Calculated properties

compound, symmetry, method, "E_onset (direct absorption, α = 1/μm) [eV]", calculated onset–gap separation (E_onset − E_gap) [eV], "E_onset (direct absorption, α = 10/μm) [eV]", direct-transition absorption coefficient α(589 nm) [per μm], ideal solar conversion efficiency of a 0.5 micron thick PV cell without phonon-assisted absorption [%]
MnZr4(PO4)6, R-3, r2SCAN+U shifted to the HSE06 gap, 6.06, 0.34, 6.49, 0.00, 0.0